{"compound": "GeSi4", "space_group": "I41/a", "method": "r2SCAN", "calculated band-gap energy [eV]": 0.75, "measured": "Si0.8Ge0.2 (alloy, amorphous): optical gap = 1.62 eV (film, hydrogenated (a-Si1-xGex:H), glow discharge)"}
{"compound": "V3O2F4", "space_group": "Pbcn, no. 60", "method": "r²SCAN+rVV10", "calculated band-gap energy [eV]": 0.33}
{"compound": "Zn7In11Ge7P25", "space_group": "P1, no. 1", "method": "HSE06", "calculated band-gap energy [eV]": 1.76}
{"compound": "Li6BaSnO6", "space_group": "R-3m", "method": "PBE", "calculated band-gap energy [eV]": 3.45}
{"compound": "Be(BF4)F", "space_group": "Pnma, no. 62", "method": "DD-r²SCANH", "calculated band-gap energy [eV]": 15.88}
{"compound": "sodium indium telluride NaInTe2", "space_group": "I4/mcm, no. 140", "method": "HSE06", "calculated band-gap energy [eV]": 1.39}
{"compound": "Rb3V(O2)4", "space_group": "I-42m, no. 121", "method": "r²SCAN+U", "calculated band-gap energy [eV]": 1.63}
{"compound": "KCuCrS3", "space_group": "Cmcm", "method": "r2SCAN", "calculated band-gap energy [eV]": 0.00}